DFT results

formula, space group, theory, remark, Sb₂SeTe₂–Bi₂SeTe₂ mixing energy (R3̄m endmembers as reference) [meV atom⁻¹]
BiSbSeTe2, P2/m, TM, doubtful: it includes the strain energy of another functional's geometry, 2.758